Calculated properties

formula; space group; system; functional; remark; result
otherwise H-covered GaN(0001); -; "reaction CH3* + H* → CH2* + H2(g) (elimination from an adsorbed fragment; the group's H leaves with the other site's H) at two neighbouring top atoms (Ga-CH3 and Ga-H), H on three top atoms in four, 1.05 nm² cell"; r2SCAN+rVV10; -; "Bader charge on the reacting Ga atom in the transition state 1.61 e; Bader charge on the reacting C atom in the transition state -0.83 e"
polar orthorhombic (Pca21) HfO2; -; (111) film, -3% biaxial strain, single domain, axis 1 = long axis, axis 3 ∥ P (fluorite reference); r2SCAN; not checked against measurements; "33 component of the piezoelectric stress tensor e -1.83 C/m2; 31 component of the piezoelectric stress tensor e -1.24 C/m2; 32 component of the piezoelectric stress tensor e -1.61 C/m2; 15 component of the piezoelectric stress tensor e -0.13 C/m2; 24 component of the piezoelectric stress tensor e 0.75 C/m2"
amorphous indium-zinc oxide (1:3 In:Zn); -; "Zn atom (neighbours O at 1.89, 1.90 and 2.33 Å; H at 1.66 Å; nearest metal Zn at 2.60 Å; 1.66 Å from the defect) at an O vacancy holding one H (charge -1; as H on metal; the missing O was bonded to 1 In and 3 Zn; nearest metals Zn at 1.9 Å, Zn at 2.0 Å, Zn at 2.1 Å, In at 2.1 Å and Zn at 3.0 Å)"; HSE06 on r2SCAN geometries; "such values missed their lab check; a learned potential made the glass; it may ionize in a larger cell; metals trap two of the electrons, and in HSE06 such forms are almost never as stable as charge +1"; "electric quadrupole interaction constant C_Q(⁶⁷Zn) 34.9 MHz; electric field gradient asymmetry parameter 0.65"
amorphous MoO3 with 4.1 OH/nm² (model of the native oxide on Mo); -; "MoO2Cl2 adsorbed on a full inhibitor layer of 3-hexyne (bound by hexyne + H* → C6H11*; 2.7 per nm²), less one molecule per cell,, A = 1.46 nm² per cell"; rev-vdW-DF2//r2SCAN+rVV10; "not checked against measurements; one patch of a glass that a learned potential made"; energy of molecular adsorption, with negative values meaning bound -0.56 eV
NiAs-type IrSn; No. 194; crystal structure from r2SCAN; LAK + Boltzmann transport with a constant relaxation time; "the same calculation in r2SCAN missed its lab check on Hall coefficients for a constant mean free path; a component's sign depends on the scattering that is assumed"; "normal Hall coefficient at 295 K (low field along a, negative for n-type conduction) -0.631 ×10⁻¹⁰ m³/C; normal Hall coefficient at 295 K in a weak magnetic field parallel to c (negative for n-type conduction) -0.587 ×10⁻¹⁰ m³/C; directionally averaged low-field Hall coefficient R0 at T = 295 K -0.616 ×10⁻¹⁰ m³/C"
step in which adsorbed CCHCHCHCC and adsorbed O react to give adsorbed CCHCCHCC and adsorbed OH on Ru(10-15); -; -; optB88-vdW//rev-vdW-DF2; "the same calculation in rev-vdW-DF2 missed its lab check; the barrier may be too low, as DFT didn't follow the whole path; the barrier may be far too high, as the path may not begin at the reactant's lowest pose"; ETS − EIS, with the reactants adsorbed separately as the initial state 2.49 eV
reaction AlOBr(g) → AlBr(g) + O(g); -; -; ωB97M-V//ωB97X-D3(BJ); not checked against measurements; bond dissociation energy D_0 4.20 eV
the gas-phase reaction Si(CH3)3(N(CH3)2) → Si(CH3)3(N(CH2)(CH3)) + H; -; -; r2SCAN+rVV10//PBE0-D3(BJ); not checked against measurements; 298 K enthalpy of reaction 358.8 kJ/mol
amorphous gallium-zinc oxide (1:5 Ga:Zn); -; "Zn atom (bonded to 4 O; to 5 O without the defect; 2.70 Å from the defect) at an O vacancy holding one H (charge -1; as H on metal; the missing O was bonded to 4 Zn; nearest metals Zn at 1.7 Å, Zn at 2.1 Å, Zn at 2.2 Å, Zn at 2.7 Å and Ga at 3.1 Å)"; HSE06 on r2SCAN geometries; "such values missed their lab check; a learned potential made the glass; it may ionize in a larger cell; metals trap two of the electrons, and in HSE06 such forms are almost never as stable as charge +1"; electric quadrupole interaction constant C_Q(⁶⁷Zn) 23.3 MHz
amorphous In-Ga-Zn oxide (In:Ga:Zn = 5:1:3); -; "O atom (bonded to 1 Ga and 3 Zn; to 1 Ga and 2 Zn without the defect; 3.25 Å from the defect) at interstitial H (charge -1; as a hydroxyl; nearest metals Zn at 2.5 Å, Zn at 2.6 Å, Zn at 2.6 Å, In at 2.9 Å and In at 2.9 Å)"; r2SCAN; "not checked against measurements; a learned potential made the glass; metals trap two of the electrons, and in HSE06 such forms are almost never as stable as charge +1; includes a lasting rearrangement of the glass; without the cell's charged background, about 0.2 eV higher per unit of positive charge; with the core hole its sign may differ"; "initial-state O 1s core-level binding energy shift relative to the O average in the defect-free film -0.30 eV; change in the atom's initial-state O 1s binding energy on introducing the defect -0.30 eV"
dissociative ionization of gaseous SeOBr into SeBr + O⁺ + 2 e⁻ by electron impact; -; -; PBE0-D3(BJ)//ωB97X-D3(BJ); not checked against measurements; minimum energy thermochemically required for the reaction at 0 K 17.68 eV
step in which adsorbed CH3CH(CH)NC(CH3)N and adsorbed O react to give adsorbed CH3CH(C)NC(CH3)N and adsorbed OH on Co(0001); -; -; optB88-vdW//rev-vdW-DF2; not checked against measurements; reaction energy E_rxn, non-interacting separate adsorbates 0.05 eV
gas-phase ion-pair dissociation e⁻ + TaHF3 → TaHF2⁺ + F⁻ + e⁻; -; -; r2SCAN-D4//ωB97X-D3(BJ); not checked against measurements; minimum energy thermochemically required for the reaction at 0 K 10.92 eV
wurtzite Al0.75Sc0.25N doped with 8.33% Ga on the cation sites; -; (0001) film, +2% biaxial strain, one Al32Sc12Ga4N48 SQS; PBEsol; not checked against measurements; "lattice parameter a 3.294 Å; unit-cell dimension along the c axis 4.903 Å"
step in which adsorbed CH3CCHC(CH)O and adsorbed O react to give adsorbed CH3CCHC(C)O and adsorbed OH on Mo(321); -; -; harmonic transition-state theory on optB88-vdW//rev-vdW-DF2; the same calculation in rev-vdW-DF2 missed its lab check on barriers; "base-10 logarithm of the per-site forward rate constant in s⁻¹ at 200 °C and unit coverages 1.2; base-10 logarithm of the per-site forward rate constant in s⁻¹ at 300 °C and unit coverages 3.3; base-10 logarithm of the per-site forward rate constant in s⁻¹ at 400 °C and unit coverages 4.7; log10 kb (s⁻¹ per site, unit coverages) at 300 °C 4.0"
third transition state in the aqueous oxidation of the Ge-Ge bond of GeH(GeH3)(OH)-GeH3 (a cluster model of germanium) by peracetic acid; -; "3 further explicit waters, etchant at 1 mol/L, multistep oxidation; at this point: Ge-O forms, Ge-Ge breaks and O-O breaks"; ωB97M-V/SMD//B3LYP-D4; probably too high, as this functional overestimates saddles with a long O-O bond; "WBI(Ge–Ge_leaving) 0.67; net atomic charge of the germanium centre from intrinsic atomic orbitals 0.66 e; IAO partial charge of the leaving germanium atom 0.34 e"
amorphous In-Ga-Zn-O (In:Ga:Zn = 4:2:3); -; "In atom (neighbours O at 2.08, 2.18, 2.27, 2.30, 2.50 and 2.60 Å; H at 1.84 Å; nearest metal Ga at 3.06 Å; 1.84 Å from the defect) at an O vacancy holding one H (charge -1; as H on metal; the missing O was bonded to 2 In and 1 Ga; nearest metals In at 1.9 Å, In at 2.1 Å, Ga at 2.9 Å, In at 3.1 Å and Ga at 3.2 Å)"; r2SCAN; "not checked against measurements; a learned potential made the glass; it may ionize in a larger cell; metals trap two of the electrons, and in HSE06 such forms are almost never as stable as charge +1; includes a lasting rearrangement of the glass; without the cell's charged background, about 0.2 eV higher per unit of positive charge; with the core hole its sign may differ"; "initial-state In 1s core-level binding energy shift relative to the In average in the defect-free film 0.50 eV; change in the atom's initial-state In 1s binding energy on introducing the defect 0.45 eV"
corundum (Al2O3); -; H-on-O substitution; HSE06; this charge state isn't settled; "dNN(H–Al) at q = -2 1.62 Å; off-centre displacement of the H atom at charge -2 1.26 Å; dNN(H–Al) at q = -3 1.68 Å; off-centre displacement of the H atom at charge -3 1.25 Å"
wurtzite Al0.75Sc0.25N doped with 8.33% B on the cation sites; -; (0001) film, -3% biaxial strain, one Al32Sc12B4N48 SQS, lowest-barrier unconstrained switching path found, 48 f.u.; r2SCAN+rVV10; -; "transition-state cell volume normalized per cation site 21.51 Å^3; (c/a)_TS 1.651; calculated VBM–CBM gap (at the transition state) 3.48 eV"
an interstitial H2 molecule in amorphous In-Zn oxide (In:Zn = 2:1); -; mean over sites beside voids; r2SCAN + transition-state theory; "a learned potential made the glass; not checked against measurements; only 4 of 8 sites gave a value"; "log10(Γ/s⁻¹) of the minimum-barrier H2 → H(metal) + hydroxyl transition, q = 0, T = 100 °C 5.5; log10(Γ/s⁻¹) of the minimum-barrier H2 → H(metal) + hydroxyl transition, q = 0, T = 250 °C 7.4; log10(Γ/s⁻¹) of the minimum-barrier H2 → H(metal) + hydroxyl transition, q = 0, T = 400 °C 8.3"
YAG (Y3Al5O12); -; Hf-on-Y substitution; HSE06; "a further charge may be stable; this method missed its lab check"; "maximum stable charge state, q_max 1 e; lowest stable net charge 0.00 e"
clean InP(110); -; "reaction PH2C(CH3)3(g) → PHC(CH3)3* + H* (dissociative adsorption; PHC(CH3)3 goes to the In atom and H to the P atom) at two bonded surface atoms (bare In and bare P), 1.47 nm² cell"; transition-state theory on RPBE//r2SCAN+rVV10; r2SCAN+rVV10 missed its lab check on barriers; "log10 of the first-order rate constant in s⁻¹ for barrier crossing from the adsorbed state at 400 °C 4.7; log10 of the first-order rate constant in s⁻¹ for barrier crossing from the adsorbed state at 550 °C 6.2"
W; Im-3m; free-standing 0.9 nm thick (110) film, 4 atomic layers, 300 K, current along [001]; r2SCAN; not checked against measurements; "width-normalised ballistic conductance for a chemical potential shift of -0.2 eV 15.8 G₀/nm; width-normalised ballistic conductance for a chemical potential shift of -0.1 eV 16.1 G₀/nm; width-normalised ballistic conductance for a chemical potential shift of +0.1 eV 15.9 G₀/nm; width-normalised ballistic conductance for a chemical potential shift of +0.2 eV 16.5 G₀/nm"
near-interfacial V_O in an amorphous SiO2/InGaZnO4 bilayer, both layers amorphous; -; 1.3 Å into the amorphous InGaZnO4 from interface 1, total charge +1, reaction: H in the O vacancy → the vacancy + H on a nearby anion; HSE06 + transition-state theory with a kT/h prefactor; "one path at one site in one model; the products have a lower arrangement; not checked against measurements"; "log10(k_rev/s⁻¹) with zero-point energy correction at 125 °C 7.5; log10(k_rev/s⁻¹) with zero-point energy correction at 400 °C 9.9"